intermediate 1 for Si-N scission in Si(OH)2F-NHSiH3 (Si3N4 cluster model) by aqueous OH⁻, 3 further explicit waters, etchant at 1 mol/L, associative path; at this point: adduct by ωB97M-V/SMD//B3LYP-D4 => Wiberg bond index (WBI) for the Si-N bond to the departing group 0.70, IAO partial charge of the central Si 1.86 e, IAO charge q(N) of the leaving atom -1.18 e
the first transition state in the aqueous cleavage of the Si-N bond of SiF3-N(SiH3)2 (a cluster model of silicon nitride) by HF2⁻ with NH4⁺, 3 further explicit waters, etchant at 1 mol/L, its parts already together, associative path; at this point: Si-F forms by ωB97M-V/SMD//B3LYP-D4 => Wiberg bond index (WBI) for the Si-N bond to the departing group 0.81, IAO partial charge of the central Si 2.03 e, IAO charge q(N) of the leaving atom -1.35 e, Wiberg bond index of the forming Si–F bond 0.13
third transition state in the aqueous cleavage of the Si-N bond of Si(NH2)2F-NHSiH3 (a cluster model of silicon nitride) by acid hydrolysis with H3O⁺, 4 further explicit waters, etchant at 1 mol/L, associative path; at this point: H transfer by ωB97M-V/SMD//B3LYP-D4 => Wiberg bond index (WBI) for the Si-N bond to the departing group 0.61, IAO partial charge of the central Si 1.82 e, IAO charge q(N) of the leaving atom -1.09 e
the fifth intermediate in the aqueous cleavage of the Si-N bond of Si(NH2)2(OH)-NHSiH3 (a cluster model of silicon nitride) by HF2⁻ with NH4⁺, 3 further explicit waters, etchant at 1 mol/L, its parts already together, associative path; at this point: adduct by ωB97M-V/SMD//B3LYP-D4 => Wiberg bond index (WBI) for the Si-N bond to the departing group 0.42, IAO partial charge of the central Si 1.83 e, IAO charge q(N) of the leaving atom -0.95 e
the first intermediate in the aqueous cleavage of the Si-N bond of Si(NHSiH3)(OH)2-NHSiH3 (a cluster model of silicon nitride) by F⁻, 3 further explicit waters, etchant at 1 mol/L, associative path; at this point: adduct by ωB97M-V/SMD//B3LYP-D4 => Wiberg bond index (WBI) for the Si-N bond to the departing group 0.74, IAO partial charge of the central Si 1.81 e, IAO charge q(N) of the leaving atom -1.18 e, Wiberg bond index of the newly formed Si–F bond 0.42
second intermediate in the aqueous cleavage of the Si-N bond of Si(NH2)2F-NHSiH3 (a cluster model of silicon nitride) by F⁻, 3 further explicit waters, etchant at 1 mol/L, associative path; at this point: adduct by ωB97M-V/SMD//B3LYP-D4 => Wiberg bond index (WBI) for the Si-N bond to the departing group 0.75, IAO partial charge of the central Si 1.80 e, IAO charge q(N) of the leaving atom -1.18 e, Wiberg bond index of the newly formed Si–O bond 0.72
second intermediate for Si-N bond breaking in silicon nitride wet etching (cluster model Si(OH)3-NHSiH3, aqueous, H2O attack assisted by NH3), 3 further explicit waters, etchant at 1 mol/L, associative path; at this point: adduct by ωB97M-V/SMD//B3LYP-D4 => Wiberg bond index (WBI) for the Si-N bond to the departing group 0.73, IAO partial charge of the central Si 1.81 e, IAO charge q(N) of the leaving atom -1.19 e
first transition state for cleavage of the Si-N bond in the silicon nitride cluster model Si(NHSiH3)3-NH2 by aqueous H2F3⁻, 3 further explicit waters, etchant at 1 mol/L, associative path; at this point: Si-F forms by ωB97M-V/SMD//B3LYP-D4 => Wiberg bond index (WBI) for the Si-N bond to the departing group 0.55, IAO partial charge of the central Si 1.75 e, IAO charge q(N) of the leaving atom -0.78 e, Wiberg bond index of the forming Si–F bond 0.13
the second transition state in the aqueous cleavage of the Si-N bond of Si(NH2)2-NH in the ring Si(NH2)2NH(SiH2NH) (a cluster model of silicon nitride) by HF, 3 further explicit waters, etchant at 1 mol/L, associative path; at this point: H transfer by ωB97M-V/SMD//B3LYP-D4 => Wiberg bond index (WBI) for the Si-N bond to the departing group 0.48, IAO partial charge of the central Si 1.78 e, IAO charge q(N) of the leaving atom -1.08 e
third transition state in the aqueous cleavage of the Si-N bond of Si(NH2)2F-N(SiH3)2 (a cluster model of silicon nitride) by acid hydrolysis with H3O⁺, 3 further explicit waters, etchant at 1 mol/L, associative path; at this point: 2 H transfers by ωB97M-V/SMD//B3LYP-D4 => Wiberg bond index (WBI) for the Si-N bond to the departing group 0.71, IAO partial charge of the central Si 1.81 e, IAO charge q(N) of the leaving atom -1.33 e
second intermediate for Si-N bond breaking in silicon nitride wet etching (cluster model Si(NH2)3-NHSiH3, aqueous, H2O attack assisted by HF), 3 further explicit waters, etchant at 1 mol/L, associative path; at this point: adduct by ωB97M-V/SMD//B3LYP-D4 => Wiberg bond index (WBI) for the Si-N bond to the departing group 0.72, IAO partial charge of the central Si 1.72 e, IAO charge q(N) of the leaving atom -1.19 e, Wiberg bond index of the newly formed Si–O bond 0.53
the first transition state in the aqueous cleavage of the Si-N bond of Si(NH2)(OH)2-NH2 (a cluster model of silicon nitride) by water (helped by H3PO4), 3 further explicit waters, etchant at 1 mol/L, associative path; at this point: Si-O forms by ωB97M-V/SMD//B3LYP-D4 => Wiberg bond index (WBI) for the Si-N bond to the departing group 0.50, IAO partial charge of the central Si 1.83 e, IAO charge q(N) of the leaving atom -0.77 e, Wiberg bond index of the forming Si–O bond 0.19
the fourth transition state in the aqueous cleavage of the Si-N bond of SiF3-NHSiH3 (a cluster model of silicon nitride) by HF with acetic acid, 3 further explicit waters, etchant at 1 mol/L, its parts already together, associative path; at this point: Si-N breaks and H transfer by ωB97M-V/SMD//B3LYP-D4 => Wiberg bond index (WBI) for the Si-N bond to the departing group 0.04, IAO partial charge of the central Si 2.04 e, IAO charge q(N) of the leaving atom -1.02 e
third intermediate in the aqueous cleavage of the Si-N bond of Si(NH2)2F-NHSiH3 (a cluster model of silicon nitride) by water (helped by ethylenediamine), 3 further explicit waters, etchant at 1 mol/L, associative path; at this point: adduct by ωB97M-V/SMD//B3LYP-D4 => Wiberg bond index (WBI) for the Si-N bond to the departing group 0.41, IAO partial charge of the central Si 1.81 e, IAO charge q(N) of the leaving atom -0.96 e, Wiberg bond index of the newly formed Si–O bond 0.69
first transition state in the aqueous cleavage of the Si-N bond of SiH(NH2)2-NHSiH3 (a cluster model of hydrogen-rich nitride or polysilazane) by HF with H3O⁺, 3 further explicit waters, etchant at 1 mol/L, its parts already together, associative path; at this point: Si-F forms and 4 H transfers by ωB97M-V/SMD//B3LYP-D4 => Wiberg bond index (WBI) for the Si-N bond to the departing group 0.83, IAO partial charge of the central Si 1.52 e, IAO charge q(N) of the leaving atom -1.18 e, Wiberg bond index of the forming Si–F bond 0.14
Si(NHSiH3)2F–NHSiH3 in aqueous solution, before any attack on the bond shown by the dash by ωB97M-V/SMD//B3LYP-D4 => Wiberg bond index (WBI) for the Si-N bond to the departing group 0.79, IAO partial charge of the central Si 1.86 e, IAO charge q(N) of the leaving atom -1.20 e, orbital energy of the HOMO -10.020 eV, lowest unoccupied molecular orbital (LUMO) energy (state may be diffuse) 0.860 eV